{"formula": "Y5SiSe4", "sg": "I4/m", "case": "(100) face, thickness t = 9.0 Å", "xc": "DFT-LDA", "remark": "doubtful: it includes the strain energy of another functional's geometry", "surface energy per unit area [J m-2]": 1.18}
{"formula": "Ni2AgSn", "sg": "Ama2", "case": "(010) face, thickness t = 9.6 Å", "xc": "WC", "remark": "doubtful: it includes the strain energy of another functional's geometry", "surface energy per unit area [J m-2]": 1.28}
{"formula": "Sc4RhPd3", "sg": "P4/mmm", "case": "(110) face, thickness t = 9.1 Å", "xc": "PET-MAD-S 1.6 (machine-learned potential)", "surface energy per unit area [J m-2]": 1.38}
{"formula": "Mg6IrPd2", "sg": "P-3m1", "case": "(10-10) surface, 7.9 Å film", "xc": "optB86b-vdW", "remark": "doubtful: it includes the strain energy of another functional's geometry", "surface energy per unit area [J m-2]": 1.23}
{"formula": "K2CdSbH", "sg": "P2_1/m", "case": "(100) face, thickness t = 21.2 Å", "xc": "r2SCAN meta-GGA", "surface energy per unit area [J m-2]": 0.17}
{"formula": "SrIrBN", "sg": "P4/nmm", "case": "(100) surface, 13.1 Å film", "xc": "r2SCAN meta-GGA", "surface energy per unit area [J m-2]": 1.62}
{"formula": "Ca2H3Br", "sg": "P-3m1", "case": "(11-20) surface, 11.6 Å film", "xc": "DFT-LDA", "remark": "doubtful: it includes the strain energy of another functional's geometry", "surface energy per unit area [J m-2]": 0.66}
{"formula": "AgCu4", "sg": "I4/mmm", "case": "(110) surface, 5.6 Å film", "xc": "GAM", "remark": "doubtful: it includes the strain energy of another functional's geometry", "surface energy per unit area [J m-2]": 1.13}
{"formula": "FeSbSe", "sg": "P2_1/c", "case": "(001) face, thickness t = 11.3 Å", "xc": "r2SCAN+rVV10", "remark": "doubtful: it includes the strain energy of another functional's geometry", "surface energy per unit area [J m-2]": 0.97}
{"formula": "Au4Sn2Bi3", "sg": "C2/m", "case": "(100) face, thickness t = 11.8 Å", "xc": "r2SCAN+SOC", "remark": "doubtful: it includes the strain energy of another functional's geometry", "surface energy per unit area [J m-2]": 0.49}
{"formula": "YRuSn2", "sg": "Cmcm", "case": "(001) face, thickness t = 3.7 Å", "xc": "r2SCAN meta-GGA", "surface energy per unit area [J m-2]": 1.28}
{"formula": "Zr3CP", "sg": "Cmcm", "case": "(100) face, thickness t = 5.2 Å", "xc": "PET-MAD-S 1.6 (machine-learned potential)", "surface energy per unit area [J m-2]": 2.58}